* bare Mo(110) surface, bis(ethylbenzene)molybdenum adsorbed on a full inhibitor layer of ethanol (bound by EtOH → C2H5O* + ½ H2; 5.9 per nm²), less one molecule per cell,, slab cell with a surface area of 1.54 nm²: transition-state theory on rev-vdW-DF2//r2SCAN+rVV10 (remark: not checked against measurements; the reference layer relaxed to a lower form; with estimated vibrations) log10[k_des,mol (s⁻¹)] at 150 °C 12.2
* non-crystalline SiO₂ with 4.1 surface OH groups per square nanometer, H2 adsorbed on a full inhibitor layer of (dimethylamino)trimethylsilane (bound by SiMe3(NMe2) + H* → SiC3H9* + C2H7N; 2.8 per nm²), slab cell with a surface area of 1.45 nm²: transition-state theory on ωB97M-V//r2SCAN+rVV10 (remark: r2SCAN+rVV10 missed its lab check on layers' densities and losses; one patch of a glass that a learned potential made; the slab has a lower form) log10[k_des,mol (s⁻¹)] at 150 °C 11.7, log10[k_des,mol (s⁻¹)] at 250 °C 11.7, log10[k_des,mol (s⁻¹)] at 350 °C 11.6, log10[k_des,mol (s⁻¹)] at 450 °C 11.5